With r2SCAN on HSE06 geometries, we obtain for Hf on Al's site next to S on N's site in wurtzite AlN (space group P63mc) (charge +1, spin 1/2, about Cs symmetry, nucleus: Al with 3 N at 1.85 to 1.86 Å and 1 S at 2.21 Å, 3.75 Å from the atom with the most spin, mean of 2 alike) (remark: the isotropic part lacks core polarization) a ²⁷Al Fermi contact coupling A_iso of 10.7 MHz and a ²⁷Al anisotropic hyperfine constant b (A∥ = a + 2b) of 1.21 MHz.
Calculations on Ir at the Al position in corundum (aluminum oxide) (charge -3, spin 1/2, about C1 symmetry, nucleus: Al with 6 O at 1.89 to 2.08 Å, 2.56 Å from the atom with the most spin) with PBEsol on HSE06 geometries (remark: this charge is never the stable one; the isotropic part lacks core polarization) yield a ²⁷Al Fermi contact coupling A_iso of 29.3 MHz and a ²⁷Al anisotropic hyperfine constant b (A∥ = a + 2b) of 3.88 MHz.
With DD-PBE0 on HSE06 geometries, we obtain for a pair made of Al at the Zr position and C at the O position in HfZrO4 (HZO) (space group Pc, monoclinic) (polar orthorhombic phase, Hf and Zr in alternate (001) planes, charge 0, spin 1/2, on the O site with 1 Hf and 2 Zr at a mean 2.11 Å, about C1 symmetry, nucleus: Al with 3 O at 1.77 to 1.85 Å and 1 C at 1.94 Å, part of the defect, 1.94 Å from the atom with the most spin) (remark: the isotropic part lacks core polarization) a ²⁷Al Fermi contact coupling A_iso of -48.9 MHz and a ²⁷Al anisotropic hyperfine constant b (A∥ = a + 2b) of 1.92 MHz.
With PBEsol on HSE06 geometries, we obtain for a pair made of Al at the Y position and Hf at the Y position in cubic yttria (charge 0, spin 1/2, on the Y site with 6 O at a mean 2.28 Å and the Y site with 6 O at a mean 2.28 Å, about C1 symmetry, nucleus: Al with 4 O at 1.81 to 1.88 Å, part of the defect, 3.37 Å from the atom with the most spin) (remark: the isotropic part lacks core polarization) a ²⁷Al Fermi contact coupling A_iso of 23.3 MHz and a ²⁷Al anisotropic hyperfine constant b (A∥ = a + 2b) of 0.38 MHz.
Calculations on Al on Si's site in ZrSiO4 (space group I41/amd) (charge 0, spin 1/2, about Cs symmetry, nucleus: Al with 4 O at 1.70 to 1.82 Å, part of the defect, 1.82 Å from the atom with the most spin) with r2SCAN on HSE06 geometries (remark: a lower, rearranged state exists; the isotropic part lacks core polarization) yield a ²⁷Al Fermi contact coupling A_iso of -22.8 MHz and a ²⁷Al anisotropic hyperfine constant b (A∥ = a + 2b) of 1.10 MHz.